Calculated properties

1. the reaction chd* → cyclo[CH2CHCHCHCHCH]* + H* on Ir(111) precovered with 1.9 (MeCp) per nm², 1.61 nm² cell, chd: 1,3-cyclohexadiene: optB88-vdW//rev-vdW-DF2 (remark: the same calculation in rev-vdW-DF2 missed its lab check on clean surfaces' barriers; any barrier to entering the layer is left out) saddle-point energy with respect to the gaseous reactant -1.37 eV
2. the reaction RhCl(CO)2* → Rh(CO)2* + Cl* on Rh(211) precovered with 11.2 H per nm², 1.07 nm² cell: rev-vdW-DF2 (remark: this method missed its lab check on clean surfaces' barriers; the barrier may be too high, as the path starts above the reactants' lowest state; any barrier to entering the layer is left out) saddle-point energy with respect to the gaseous reactant -3.33 eV
3. dissociation of adsorbed SiHCl₃ into adsorbed SiHCl₂ and adsorbed Cl on the Si-terminated (011) surface of PtSi (b < a < c setting) precovered with 15.8 Si per nm², lateral cell area: 1.58 nm²: RPBE//rev-vdW-DF2 (remark: the search may have missed a lower arrangement of the layer; the saddle is mainly another motion than the bond's breaking) saddle-point energy with respect to the gaseous reactant 1.02 eV
4. splitting of Ta(CH₃)₃Cl₂* into Ta(CH₃)₂Cl₂* and CH₃* on the silicon-terminated (101̄2) face of TaSi₂ already carrying 6.5 adsorbed iodine atoms per square nanometer, lateral cell area: 1.53 nm²: optB88-vdW//rev-vdW-DF2 (remark: the same calculation in rev-vdW-DF2 missed its lab check on clean surfaces' barriers; the surface itself rearranges; the layer rearranges into a higher form than its reference, and a lower one may exist; the search may have missed a lower arrangement of the layer; only an estimate, as no saddle converged) saddle-point energy with respect to the gaseous reactant 1.27 eV
5. surface reaction Si₃H₈(ad) → SiH₃SiHSiH₃(ad) + H(ad) on the Si termination of C54-TiSi₂(111) in the presence of 15.4 preadsorbed F atoms per nm², lateral cell area: 1.36 nm²: optB88-vdW//rev-vdW-DF2 (remark: the same calculation in rev-vdW-DF2 missed its lab check on clean surfaces' barriers; the layer has a lower arrangement that the search missed; the surface itself rearranges; counts from the reactant's rearranged layer; the top may be too high, as its layer is in a higher form than the reactant's; may include a further rebuilding of the surface) saddle-point energy with respect to the gaseous reactant 1.82 eV
6. reaction SiH₃Cl* → SiH₃* + Cl* on Si-terminated NiSi₂(111) precovered with 5.2 CH₂CHCH₂ per nm², lateral cell area: 1.15 nm²: rev-vdW-DF2 (remark: this method missed its lab check on clean surfaces' barriers; the layer has a lower arrangement that the search missed; the surface itself rearranges; the layer rearranges into a higher form than its reference, and a lower one may exist; the search may have missed a lower arrangement of the layer; only an estimate, as no saddle converged) saddle-point energy with respect to the gaseous reactant 1.91 eV, change in transition-state energy from the clean surface, with both energies relative to the gas 1.65 eV
7. elementary step SiHCl₃* → SiCl₃* + H* on the Ni/Si-terminated NiSi(111) surface precovered by 1.9 Me-amd nm⁻², 1.54 nm² cell, Me-amd: N,N'-dimethylacetamidinate: r²SCAN+rVV10//rev-vdW-DF2 (remark: the same calculation in rev-vdW-DF2 missed its lab check on clean surfaces' barriers; the layer rearranges into a higher form than its reference, and a lower one may exist; the search may have missed a lower arrangement of the layer; any barrier to entering the layer is left out) saddle-point energy with respect to the gaseous reactant 0.00 eV
8. dissociation of adsorbed NH₃ into adsorbed NH₂ and H on CH₂CHCHCH₂-precovered Mo(110) (1.8 CH₂CHCHCH₂ per nm²), lateral cell area: 1.12 nm²: r²SCAN+rVV10//rev-vdW-DF2 (remark: the same calculation in rev-vdW-DF2 missed its lab check on clean surfaces' barriers; the layer has a lower arrangement that the search missed; any barrier to entering the layer is left out) saddle-point energy with respect to the gaseous reactant -0.31 eV
9. elementary step O₂* → 2O* on Ru(0001) with a Cl precoverage of 5.9 × 10¹⁴ atoms/cm², lateral cell area: 1.02 nm²: optB88-vdW//rev-vdW-DF2 (remark: the same calculation in rev-vdW-DF2 missed its lab check on clean surfaces' barriers; any barrier to entering the layer is left out) saddle-point energy with respect to the gaseous reactant -1.86 eV
10. SiHCl₃(ads) → SiHCl₂(ads) + Cl(ads) on Si-terminated CoSi₂(111), acac-precovered at 3.4 nm⁻², 1.49 nm² cell, acac: acetylacetonate: r²SCAN+rVV10//rev-vdW-DF2 (remark: the same calculation in rev-vdW-DF2 missed its lab check on clean surfaces' barriers; the layer has a lower arrangement that the search missed; the barrier may be too high, as the path starts above the reactants' lowest state; counts from the reactant's rearranged layer; the top may be too high, as its layer is in a higher form than the reactant's; the barrier may be too low, as DFT didn't follow the whole path) saddle-point energy with respect to the gaseous reactant 1.83 eV
11. the reaction Sc(Me-amd)Cp2* → Sc(CH3NC(CH3)NCH2)Cp2* + H* on Sc/Si-terminated ScSi(010) (axes c < a < b), Me-amd: N,N'-dimethylacetamidinate: RPBE//rev-vdW-DF2 (remark: further bonds break past the saddle) saddle-point energy with respect to the gaseous reactant 1.16 eV
12. elementary step AlH(CH₃)₂* → Al(CH₃)₂* + H* on the Cp-precovered (3.1 per nm²) Al-terminated RuAl(100) surface, lateral cell area: 1.61 nm²: rev-vdW-DF2 (remark: this method missed its lab check on clean surfaces' barriers; any barrier to entering the layer is left out) saddle-point energy with respect to the gaseous reactant -0.07 eV
13. the reaction AlCl3* → AlCl2* + Cl* on Al-terminated Al3Ta(110) precovered with 15.1 F per nm², 1.4 nm² cell: r²SCAN+rVV10//rev-vdW-DF2 (remark: the same calculation in rev-vdW-DF2 missed its lab check on clean surfaces' barriers; the surface itself rearranges; counts from the reactant's rearranged layer; the search may have missed a lower arrangement of the layer; may include a further rebuilding of the surface; any barrier to entering the layer is left out) saddle-point energy with respect to the gaseous reactant -1.43 eV
14. the reaction SiCl4* → SiCl3* + Cl* on Si-terminated MnP-type RhSi(011) (axes b < a < c) precovered with 3.8 CH2CHCH2 per nm², 1.58 nm² cell: RPBE//rev-vdW-DF2 (remark: counts from the reactant's rearranged layer; the top may be too high, as its layer is in a higher form than the reactant's; the barrier may be too low, as DFT didn't follow the whole path) saddle-point energy with respect to the gaseous reactant 3.05 eV
15. SiH₃CH₃* → CH₃* + SiH₃* on tetragonal WSi₂(112) (Si-terminated) with 6.4 Br/nm² preadsorbed, lateral cell area: 1.24 nm²: r²SCAN+rVV10//rev-vdW-DF2 (remark: the same calculation in rev-vdW-DF2 missed its lab check on clean surfaces' barriers; the layer has a lower arrangement that the search missed; the surface itself rearranges; the layer rearranges into a higher form than its reference, and a lower one may exist; only an estimate, as no saddle converged) saddle-point energy with respect to the gaseous reactant 2.39 eV, change in transition-state energy from the clean surface, with both energies relative to the gas 1.52 eV
16. MoOCl₄* → MoCl₄* + O* on Mo-precovered, Si-terminated tetragonal MoSi₂(112) (19.4 Mo/nm²), lateral cell area: 1.24 nm²: optB88-vdW//rev-vdW-DF2 (remark: the same calculation in rev-vdW-DF2 missed its lab check on clean surfaces' barriers; the barrier may be far too high, as the path may not begin at the reactant's lowest pose) saddle-point energy with respect to the gaseous reactant -7.08 eV